Computed values

A Ga atom (bonded to 4 O at 1.80 to 1.89 Å) in amorphous oxide of Ga and Zn in the atomic ratio 2:1 (pristine structure from quench run 5) was studied in HSE06 on r2SCAN geometries (remark: such values missed their lab check; a learned potential made the glass; the sign means little, as η is near 1), where its ⁷¹Ga NMR quadrupolar coupling parameter C_Q equals -16.6 MHz.
A Ga atom (bonded to 4 O; 2.85 Å from the defect) at interstitial H (charge +1; as a hydroxyl; nearest metals Ga at 2.4 Å, In at 2.6 Å, Ga at 2.8 Å, Ga at 2.9 Å and In at 3.0 Å) in amorphous oxide of In and Ga in the atomic ratio 2:1 was studied in r2SCAN meta-GGA (remark: such values missed their lab check; a learned potential made the glass), where its ⁷¹Ga NMR quadrupolar coupling parameter C_Q equals -17.2 MHz and its EFG asymmetry parameter η equals 0.49.
Within LAK on r2SCAN geometries, a Ga atom (neighbours O at 1.80, 1.81 and 1.87 Å; H at 1.67 Å; nearest metal Ga at 2.76 Å; 1.67 Å from the defect) at an O vacancy holding one H (charge +1; as H on metal; the missing O was bonded to 3 Ga; nearest metals Ga at 1.7 Å, Ga at 1.8 Å, Ga at 2.6 Å, Ga at 3.3 Å and Ga at 3.4 Å) in amorphous Ga-Zn oxide (Ga:Zn = 5:1) (remark: such values missed their lab check; a learned potential made the glass; includes a lasting rearrangement of the glass) is found to have a ⁷¹Ga NMR quadrupolar coupling parameter C_Q of -19.2 MHz and an EFG asymmetry parameter η of 0.49.
Within r2SCAN meta-GGA, a Ga atom (bonded to 4 O at 1.82 to 1.89 Å) (the 3rd highest in coupling of 5 such) in amorphous In-Ga oxide (In:Ga = 1:5) (defect-free, quenched sample 6) (remark: such values missed their lab check; a learned potential made the glass) is found to have a ⁷¹Ga NMR quadrupolar coupling parameter C_Q of -13.0 MHz and an EFG asymmetry parameter η of 0.55.
Within r2SCAN meta-GGA, a Ga atom (neighbours O at 1.84, 1.92, 2.00 and 2.02 Å; H at 1.75 Å; nearest metal In at 3.04 Å; 1.75 Å from the defect) at an O vacancy holding one H (charge +1; as H on metal; the missing O was bonded to 2 In and 1 Ga; nearest metals Ga at 1.8 Å, In at 2.2 Å, In at 2.3 Å, In at 3.6 Å and Ga at 3.7 Å) in amorphous InGaZnO_x (In/Ga/Zn molar ratio 3/2/1) (remark: such values missed their lab check; a learned potential made the glass) is found to have a ⁷¹Ga NMR quadrupolar coupling parameter C_Q of -13.8 MHz and an EFG asymmetry parameter η of 0.73.
Within HSE06 on r2SCAN geometries, a Ga atom (bonded to 4 O; 3.86 Å from the defect) at an O vacancy with one H 3.4 Å away (charge -1; as H on metal; the missing O was bonded to 2 In, 1 Ga and 1 Zn; the metals nearest to the vacant site are In at 1.5 Å, In at 1.8 Å, In at 2.6 Å, In at 2.8 Å and Ga at 3.4 Å) in amorphous In-Ga-Zn oxide (In:Ga:Zn = 2:3:1) (remark: such values missed their lab check; a learned potential made the glass; metals trap two of the electrons, and in HSE06 such forms are almost never as stable as charge +1) is found to have a ⁷¹Ga NMR quadrupolar coupling parameter C_Q of -20.7 MHz.
Within r2SCAN meta-GGA, a Ga atom (bonded to 4 O; 3.75 Å from the defect) at interstitial H (charge +1; as a hydroxyl; nearest metals Ga at 2.4 Å, Ga at 2.5 Å, In at 2.6 Å, Ga at 2.9 Å and In at 3.3 Å) in amorphous oxide of In and Ga in the atomic ratio 1:2 (remark: such values missed their lab check; a learned potential made the glass; includes a lasting rearrangement of the glass) is found to have a ⁷¹Ga NMR quadrupolar coupling parameter C_Q of -28.7 MHz and an EFG asymmetry parameter η of 0.77.
A Ga atom (bonded to 4 O; 3.43 Å from the defect) at interstitial H (charge -1; as a hydroxyl; nearest metals Zn at 2.2 Å, Zn at 2.3 Å, Zn at 2.4 Å, Zn at 2.5 Å and Zn at 2.8 Å) in amorphous oxide of Ga and Zn in the atomic ratio 1:1 was studied in LAK on r2SCAN geometries (remark: such values missed their lab check; a learned potential made the glass; metals trap two of the electrons; includes a lasting rearrangement of the glass), where its ⁷¹Ga NMR quadrupolar coupling parameter C_Q equals 20.0 MHz.